DFT results

Calculations on ScPdSn (space group P-62c) with r2SCAN meta-GGA yield a volume of 19.4 Å³/atom.
Calculations on MnBrCl (space group Pmn21) with HSE06 hybrid DFT yield a volume of 24.9 Å³/atom.